{"compound": "TaNbAs₂", "space_group": "Cm, #8", "method": "PET-OMAD-S (machine-learned potential)", "formation energy [eV/atom]": -0.43}
{"compound": "In4GaPSb4", "space_group": "R3m", "method": "LAK", "electronic density of states near the Fermi level (within about 0.2 eV) [states/eV per atom]": 0.061}
{"compound": "ScSi₂", "space_group": "Cmcm, #63", "system": "+4.5% shear strain between [010] and [100]", "method": "LDA", "electronic density of states near the Fermi level (within about 0.2 eV) [states/eV per atom]": 0.371, "E_strain [meV per atom]": 8.898, "tangential stress [GPa]": 3.987}
{"compound": "Nb₂MoVS₈", "space_group": "Pmm2, #25", "method": "r²SCAN+D3(BJ)", "electronic density of states near the Fermi level (within about 0.4 eV) [states/eV per atom]": 0.341, "largest single-site spin moment (m_max) [μ_B]": 1.226}
{"compound": "TiVWCo₉", "space_group": "R3m, #160", "method": "PBEsol", "formation energy [eV/atom]": -0.22}
{"compound": "U₂Rh₂Ga", "space_group": "P4/mbm, #127", "method": "PBEsol", "computed VBM–CBM gap [eV]": 0.00}
{"compound": "SrPt₂As", "space_group": "I4̄2d, #122", "method": "HSE06", "formation energy [eV/atom]": -0.84}
{"compound": "NiAs-type BaO", "space_group": "P6₃/mmc, #194", "system": "-1% biaxial strain in the (10-10) plane", "expt.": "unstrained BaO (phase not stated): electron mass 0.59 m_e (600 K, Hall mobility)", "method": "r2SCAN", "remark": "doubtful", "CBM effective mass [m0]": 0.56}
{"compound": "BiSbOSe₂", "space_group": "Cmc2₁, #36", "system": "on the lattice of BiSbOS2", "method": "HSE06", "computed Eg (direct) [eV]": 1.410}
{"compound": "W₂IrPt", "space_group": "Pmmm, #47", "method": "LDA", "formation energy [eV/atom]": -0.28}
{"compound": "Y₇LuC₃N", "space_group": "R3m, #160", "method": "r2SCAN", "computed VBM–CBM gap [eV]": 0.00}
{"compound": "Rb2LiCrI6", "space_group": "P-3m1", "system": "-2.25% biaxial strain in the (0001) plane", "method": "PBEsol", "largest single-site spin moment (m_max) [μ_B]": 2.960, "magnetocrystalline anisotropy energy (MAE, easy axis positive) [meV per atom]": 0.012, "uniaxial magnetocrystalline anisotropy constant Ku (positive for easy axis) [MJ/m³]": 0.053, "mL (most magnetic element) [μ_B]": 0.082, "E_strain [meV per atom]": 4.390, "mean in-plane stress (negative in compression) [GPa]": -0.888}
{"compound": "PdAu₄", "space_group": "Immm, #71", "method": "r2SCAN", "bulk modulus K [GPa]": 158}
{"compound": "GeSnC", "space_group": "Ima2, #46", "method": "HSE06", "computed VBM–CBM gap [eV]": 0.00}
{"compound": "Cs₂NaVI₆", "space_group": "P3̄m1, #164", "method": "r²SCAN+SOC", "remark": "doubtful: the run may have ended in a false, metastable or unconverged electronic or spin state", "electronic density of states near the Fermi level (within about 0.2 eV) [states/eV per atom]": 0.558}
{"compound": "NaCrSe2", "space_group": "P-3m1", "method": "PET-OMat-S (machine-learned potential)", "C44 [GPa]": 21.91, "isotropic Poisson ratio (VRH)": 0.257, "longitudinal sound speed in the polycrystalline material [km s⁻¹]": 4.237, "polycrystalline transverse sound velocity [km s⁻¹]": 2.423, "Debye temperature from elastic constants [K]": 289.4}
{"compound": "Nb3Mo2Ru", "space_group": "Cmmm", "system": "+0.75% biaxial strain in the (001) plane", "method": "r2SCAN", "electronic density of states near the Fermi level (within about 0.4 eV) [states/eV per atom]": 0.549, "E_strain [meV per atom]": 2.490, "mean in-plane stress (negative in compression) [GPa]": 3.456}
{"compound": "C₇H₆N₂", "space_group": "P2₁, #4", "method": "HSE06+D3", "computed VBM–CBM gap [eV]": 4.36}
{"compound": "Ge₄STe₃", "space_group": "R3m, #160", "system": "+0.5% biaxial strain in the (0001) plane", "method": "HSE06", "computed Eg (direct) [eV]": 0.415}
{"compound": "InGa₂Sc₃N₆", "space_group": "Amm2, #38", "system": "-1% biaxial strain in the (001) plane", "method": "PBEsol", "computed Eg (direct) [eV]": 0.403}
{"compound": "Sc₃Au₂Al₄", "space_group": "C2/m, #12", "system": "on the lattice of Sc3Au2Ga4", "method": "PBEsol+D3(BJ)-ATM", "electronic density of states near the Fermi level (within about 0.2 eV) [states/eV per atom]": 0.633}
{"compound": "Ge", "space_group": "C2/m, #12", "method": "LDA", "lowest q = 0 optical phonon frequency ν_opt (minus sign if imaginary) [1/cm]": 51.65}
{"compound": "K2BiSbO4", "space_group": "C2", "method": "MACE-MPA-0+D3(BJ) (machine-learned potential)", "bulk modulus K [GPa]": 32}
{"compound": "In3Ag2Co2Sb3", "space_group": "P3m1", "method": "HSEsol", "cell volume per atom [A^3/atom]": 20.4}